First-principles data

Calculations on a (010)-oriented surface of BaAsF (C2/m) (8.9 Å thick layer) with DFT-PBEsol yield a γ_surf of 0.37 J m⁻².

With HSE12+SOC, we obtain for a (101̄0)-oriented surface of PbSe (P6₃/mmc) (10.9 Å thick layer) (remark: doubtful: it includes the strain energy of another functional's geometry) a γ_surf of 0.25 J m⁻².